Computed values

Q: What does PBEsol give for nickel bismuthide (NiBi) (No. 63)?
A: The bulk modulus B0 is 104 GPa.

Q: What does r²SCAN give for BaSrAlTaO₆ (No. 194)?
A: The bulk modulus B0 is 167 GPa.

Q: What does r²SCAN give for gadolinium ruthenium tantalum oxide (Gd₈RuTa₇O₃₂) (No. 5)?
A: The bulk modulus B0 is 157 GPa.

Q: What does r²SCAN give for yttrium titanium carbide (YTi₃₁C₃₂) (No. 221)?
A: The bulk modulus B0 is 256 GPa.

Task: estimate the r²SCAN+U+rVV10 result for LiVF6 (P21).
Answer: bulk modulus B0 19 GPa

Q: What does r²SCAN give for Ta2WO8 (Cmm2)?
A: The bulk modulus B0 is 233 GPa.

Task: estimate the r²SCAN result for Zr₂PO₂ (No. 164).
Answer: bulk modulus B0 179 GPa

Q: What does r²SCAN+rVV10 give for Ac4PoTe5 (P21/c)?
A: The bulk modulus B0 is 47 GPa.

Q: What does r²SCAN give for NiPt₄ intermetallic (No. 166)?
A: The bulk modulus B0 is 250 GPa.

Task: estimate the r²SCAN+rVV10 result for orthorhombic perovskite YGaO₃.
Answer: bulk modulus B0 206 GPa

Task: estimate the r²SCAN+rVV10 result for yttrium iridium oxide (Y₃IrO₆) (No. 148).
Answer: bulk modulus B0 147 GPa

Task: estimate the r²SCAN+rVV10 result for BiAs (R3m).
Answer: bulk modulus B0 46 GPa

Q: What does r²SCAN give for LiCdZn7GaSe2S8 (P21)?
A: The bulk modulus B0 is 65 GPa.

When Ni(OH)2 (P-3m1) is measured, the bulk modulus is 88 GPa.
Task: estimate the r²SCAN+U+rVV10 result for Ni(OH)2 (P-3m1).
Answer: bulk modulus B0 73 GPa

Q: What does r²SCAN give for samarium ruthenium germanide (Sm₄Ru₇Ge₆) (No. 229)?
A: The bulk modulus B0 is 146 GPa.

Q: What does r²SCAN give for disilicon dinitride oxide (Si₂ON₂) (No. 60)?
A: The bulk modulus B0 is 131 GPa.